First-principles data

* Mn$_{7}$O$_{12}$ (Im$\bar{3}$): r²SCAN+U 400–700 nm absorption cross section per volume of a sphere in water in the small-particle limit 8.5 μm²/μm³, 700–1350 nm absorption cross section per volume of a sphere in water in the small-particle limit 5.1 μm²/μm³